Calculated properties

| crystal | space group | case | theory | result |
|---|---|---|---|---|
| In₂Zn | I4/mcm | - | HSE12s+SOC | density of states within about 0.2 eV of the Fermi energy 0.375 states/eV per atom |
| Nb₂Hf₂CN₃ | P3̄m1 | - | GGA-PBEsol | density of states within about 0.2 eV of the Fermi energy 0.327 states/eV per atom; Voigt–Reuss–Hill shear modulus 163.8 GPa; VRH Young's modulus 414.0 GPa; elastic stiffness constant C11 535.0 GPa; elastic stiffness constant C12 179.1 GPa; elastic stiffness constant C13 154.0 GPa |
| Zn₄HfY₃ | P4/mmm | on the lattice of Sc3HfZn4 | r2SCAN meta-GGA | density of states within about 0.2 eV of the Fermi energy 0.848 states/eV per atom |
| PdCu3 | Pmm2 | - | rMS-RPBEl | density of states within about 0.2 eV of the Fermi energy 0.325 states/eV per atom; average band velocity magnitude at EF 7.036 10⁵ m/s |
| Al₂CuRh | P6₃mc | - | r2SCAN meta-GGA | density of states within about 0.2 eV of the Fermi energy 0.362 states/eV per atom |
| CuSrO₂ | Cmcm | at 5 GPa | HSE06 hybrid DFT | density of states within about 0.2 eV of the Fermi energy 0.127 states/eV per atom |
| V2MoN3 | R32 | - | r2SCAN-L | density of states within about 0.2 eV of the Fermi energy 0.433 states/eV per atom |
| Pd₃Pt₄Si | I4/mmm | +2.25% shear strain between [110] and [001] | GGA-PBEsol | density of states within about 0.2 eV of the Fermi energy 0.993 states/eV per atom; strain energy per atom 1.989 meV/atom; shear stress component 1.989 GPa |
| beta-molybdenum monoboride | Cmcm | +1.2% biaxial strain in the (100) plane | GGA-PBEsol | density of states within about 0.2 eV of the Fermi energy 0.454 states/eV per atom; average band velocity magnitude at EF 5.876 10⁵ m/s; strain energy per atom 5.634 meV/atom; mean in-plane stress (negative in compression) 7.230 GPa |
| GaIn₃P₂Sb₂ | R3m | - | r2SCAN meta-GGA | density of states within about 0.2 eV of the Fermi energy 0.023 states/eV per atom |
| AlAuZnCa | Cmc2₁ | - | r2SCAN meta-GGA | density of states within about 0.2 eV of the Fermi energy 0.374 states/eV per atom |
| W2P | I4/mcm | on the lattice of W2B | GGA-PBEsol | density of states within about 0.2 eV of the Fermi energy 0.528 states/eV per atom |